Task: estimate the r²SCAN+rVV10 result for Zn2KCs3Br8 (P-3m1).
Answer: closest Zn–Br contact distance 2.33 Å, closest K–Br contact distance 3.07 Å and closest Cs–Br contact distance 3.45 Å

Task: estimate the r²SCAN+rVV10 result for C11H10Cl2N2 (Cc).
Answer: closest H–N contact distance 1.02 Å, closest C–H contact distance 1.08 Å, closest C–N contact distance 1.32 Å, d_NN(C–C) 1.37 Å and closest C–Cl contact distance 1.74 Å

Q: What does r²SCAN+rVV10 give for SnIn2LiBr5 (Cmc21)?
A: The closest Li–Br contact distance is 2.50 Å, the closest Sn–Br contact distance is 2.74 Å and the closest In–Br contact distance is 3.18 Å.

Q: What does r²SCAN give for Mn3Ni4Ga (I4/mmm)?
A: The closest Mn–Ni contact distance is 2.51 Å and the closest Ni–Ga contact distance is 2.51 Å.

Q: What does r²SCAN give for Sn2NbTa5 (P-4m2)?
A: The closest Ta–Nb contact distance is 2.63 Å, the d_NN(Ta–Ta) is 2.63 Å and the closest Ta–Sn contact distance is 2.95 Å.

Q: What does r²SCAN give for beta-AlK3F6?
A: The closest Al–F contact distance is 1.78 Å and the closest K–F contact distance is 2.44 Å.

Task: estimate the r²SCAN result for Ho2Na2B2TeO10 (P21/c).
Answer: closest B–O contact distance 1.35 Å, closest Te–O contact distance 1.90 Å, closest Ho–O contact distance 2.18 Å and closest Na–O contact distance 2.32 Å

Q: What does r²SCAN give for Co6LaSi6 (P6/mmm)?
A: The d_NN(Si–Si) is 2.26 Å, the closest Co–Si contact distance is 2.35 Å and the closest La–Si contact distance is 2.70 Å.

Task: estimate the r²SCAN+rVV10 result for MgYCsI6 (P312).
Answer: closest Mg–I contact distance 2.93 Å, closest Y–I contact distance 3.02 Å and closest Cs–I contact distance 3.78 Å

Q: What does r²SCAN give for Ga3La2Si (Fmmm)?
A: The closest Ga–Si contact distance is 2.42 Å and the closest La–Ga contact distance is 3.30 Å.

Q: What does r²SCAN give for MnMo4 (I4/m)?
A: The d_NN(Mo–Mo) is 2.65 Å and the closest Mo–Mn contact distance is 2.74 Å.

Q: What does r²SCAN give for V2TiC3 (C2/m)?
A: The closest V–C contact distance is 2.08 Å and the closest Ti–C contact distance is 2.12 Å.

Q: What does r²SCAN give for AcBO3 (Pnma)?
A: The closest B–O contact distance is 1.37 Å and the closest Ac–O contact distance is 2.55 Å.

Q: What does r²SCAN give for Zr4SnSbN2 (P-6m2)?
A: The closest Zr–N contact distance is 2.29 Å, the closest Zr–Sb contact distance is 2.96 Å and the closest Zr–Sn contact distance is 3.07 Å.

Q: What does r²SCAN+rVV10 give for Sn3Pb2S8 (C2/m)?
A: The closest Sn–S contact distance is 2.52 Å and the closest Pb–S contact distance is 2.83 Å.

Task: estimate the r²SCAN result for Ga2Ag2Mg2Ba (R-3m).
Answer: closest Ag–Ga contact distance 2.70 Å, closest Mg–Ag contact distance 2.77 Å and closest Ba–Ga contact distance 3.51 Å

Q: What does r²SCAN give for Al7Cu2La3 (R-3m)?
A: The closest Cu–Al contact distance is 2.54 Å, the d_NN(Al–Al) is 2.77 Å, the closest La–Cu contact distance is 3.26 Å and the closest La–Al contact distance is 3.31 Å.

Q: What does r²SCAN give for TcWTi (Cmcm)?
A: The closest W–Tc contact distance is 2.65 Å and the closest Ti–Tc contact distance is 2.68 Å.

Q: What does r²SCAN give for Sn3Ga2In (Pn-3m)?
A: The closest Ga–Sn contact distance is 2.95 Å and the closest In–Ga contact distance is 2.95 Å.

Task: estimate the r²SCAN result for ReTmBa2O6 (Fm-3m).
Answer: closest Re–O contact distance 1.97 Å, closest Tm–O contact distance 2.19 Å and closest Ba–O contact distance 2.94 Å

Task: estimate the r²SCAN result for Ca2SrTeO6 (P21/c).
Answer: closest Te–O contact distance 1.92 Å, closest Ca–O contact distance 2.34 Å and closest Sr–O contact distance 2.37 Å

Task: estimate the r²SCAN+U result for AuFeF6 (R-3).
Answer: closest Fe–F contact distance 1.93 Å and closest Au–F contact distance 2.11 Å

Q: What does r²SCAN give for Cr5Rh6Pt (Immm)?
A: The closest Cr–Rh contact distance is 2.63 Å and the closest Rh–Pt contact distance is 2.69 Å.

Q: What does r²SCAN give for V4BC2 (Cmcm)?
A: The closest V–C contact distance is 1.98 Å and the closest V–B contact distance is 2.12 Å.